Ag substituting for one Ti atom at a depth of 4.0 Å in Al-terminated Al3Ti(110)
functional: rev-vdW-DF2
Δz of Ag from the topmost clean-surface atoms (positive outward): -3.77 Å
off-site relaxation distance of silver: 0.25 Å
Ag–Al NN distance: 2.71 Å
net charge on silver (Bader partitioning): -1.05 e
maximum displacement of the host atoms: 0.23 Å

the reaction SiBr2I2* → SiBrI2* + Br* on Si-terminated tetragonal WSi2(112)
functional: r2SCAN+rVV10//rev-vdW-DF2
remark: the same calculation in rev-vdW-DF2 missed its lab check
transition-state energy referenced to the vapour-phase reactant: -0.89 eV

monoclinic InGaZnO4 (IGZO) [P2/m], vacant oxygen site, Ga and Zn ordered in rows, charge 0, on the O site with 2 Ga at 1.88 to 2.15 Å and 2 Zn at 1.97 Å, atom: Ga with 4 O at 1.95 to 2.19 Å, 1.6 Å from the defect
functional: HSE06 ΔSCF on r2SCAN geometries
remark: such values missed their lab check, which had only other elements
ΔBE(Ga 2p) vs. defect-free bulk: -0.43 eV

the gas-phase dissociative electron attachment e⁻ + SiF3(hfac) → SiF3 + hfac⁻, hfac: hexafluoroacetylacetonato
functional: B2GP-PLYP-D3(BJ)//ωB97X-D3(BJ)
remark: not checked against measurements
thermochemical threshold at 0 K: 0.58 eV

bond scission of adsorbed Ir(C2H5)F5 that gives Ir(C2H4)F5* and H* on iridium (111)
functional: RPBE//rev-vdW-DF2
remark: this method puts whole depositions too far uphill
ΔE_rxn (species adsorbed separately): -0.25 eV

a-Si3N4 with an areal density of 4.3 per nm² for NH2 and 4.3 per nm² for NH, MoCl5 adsorbed, simulation cell cross-section 1.16 nm²
functional: r2SCAN+rVV10
remark: not checked against measurements; includes a surface proton's move; one patch of a glass that a learned potential made; the slab has a lower form
adsorption energy for molecular (undissociated) adsorption, negative if favorable: -2.49 eV

hydroxylated monoclinic ZrO2(-111), with 4.5 bridging OH per nm², surface Zr atom (bonded to 7 O, and to N of the adsorbate; 1.1 Å below the adsorbate-free surface's top heavy atom) beside the adsorbed product of the step O-H* + O-Hf(C5H5)(NMe2)2* → (O)2Hf(C5H5)(NMe2)* + HNMe2 (earlier: HfCp(NMe2)3 binds at O-H and loses NMe2 as HNMe2), coverage 0.75 per nm²
functional: r2SCAN ΔSCF on r2SCAN+rVV10 geometries
remark: its lab check passed, but had no case like this; the product may have lower forms; less sure for a transition metal in a compound
ΔBE(Zr 3d5/2) vs. the substrate peak: 0.24 eV
initial-state Zr 3d5/2 chemical shift referenced to the substrate signal: 0.35 eV
Zr 3d5/2 XPS shift due to final-state effects, measured from the substrate's own peak: -0.11 eV

bond scission of adsorbed HCOOH that gives COOH* and H* on ruthenium (10-15)
functional: harmonic transition-state theory on rev-vdW-DF2
remark: this method missed its lab check on barriers; the saddle is mainly another motion than the bond's breaking
log10 k_fwd (s⁻¹) at 200 °C: 11.6
log10 k_fwd (s⁻¹) at 300 °C: 11.9
log10 k_fwd (s⁻¹) at 400 °C: 12.1
log10 of the reverse rate coefficient in s⁻¹ per surface site at 300 °C, for unit coverages of the reacting species: 5.8
log10 of the reactive sticking coefficient at 300 °C: 0.0

cubic Cu (copper) [Fm-3m], S atom adsorption on the (100) surface, unreconstructed vicinal (9 -1 1) face with terraces 11.4 Å across, ledges along [011] decorated with one S per 7.6 Å, each binding to 2 edge-row Cu and 2 terrace Cu
functional: DFT-PBEsol
z − z(unrelaxed step edge): 1.33 Å
lateral offset from the unrelaxed step edge toward the lower terrace: -1.23 Å
nearest S–Cu separation: 2.24 Å

dicobalt hexacarbonyl tert-butylacetylene adsorbed on hydroxylated α-Al2O3(0001), with 15.3 bridging OH per nm², molecularly adsorbed at 0.73 per nm²
functional: r2SCAN+rVV10
E_def,surf: 0.04 eV
ΔE_def of the adsorbate: 0.05 eV
interaction energy between the deformed adsorbate and the deformed surface: -1.12 eV
nonlocal dispersion component of E_ads: -0.69 eV

gas-phase reaction Ru(tmm)(CO)2 + Si(OH)3(Si(OH)3) → Ru(Si(OH)3)2(tmm)(CO)2, second reactant: a molecular model of an oxygen vacancy, which is an Si-Si bond; surface modeled: silica; tmm: trimethylenemethane
functional: ωB97M-V//ωB97X-D3(BJ)
remark: not checked against measurements
Δ_rH(298 K): -189.1 kJ/mol
reaction Gibbs energy Δ_rG at 100 °C and 1 bar: -104.8 kJ/mol
reaction Gibbs energy Δ_rG at 200 °C and 1 bar: -82.3 kJ/mol
reaction Gibbs energy Δ_rG at 300 °C and 1 bar: -59.8 kJ/mol
reaction Gibbs energy Δ_rG at 400 °C and 1 bar: -37.5 kJ/mol

cyclo-C(CH2CH3)CH2CH2CHCH adsorption structure on Rh(111)
functional: rev-vdW-DF2
net adsorbate charge (Bader partitioning of the electron density): -0.09 e
Δφ on adsorption at 1.01 nm² per adsorbate: -1.14 eV
maximum harmonic vibrational wavenumber of the adsorbate: 3016 1/cm